DFT results

Crystal, Space group, Theory, Formation energy per atom [eV atom⁻¹]
NiGa7Al8Sb16, P1, PBEsol, -0.08